Simulation summary

Calculations on the reaction CH2C* → CHC* + H* on Al-terminated θ-CuAl2(001) with harmonic transition-state theory on RPBE//rev-vdW-DF2 (remark: the surface itself rearranges) yield a log10 of the reverse reaction rate per site in s⁻¹ at unit coverages and 300 °C of 7.9.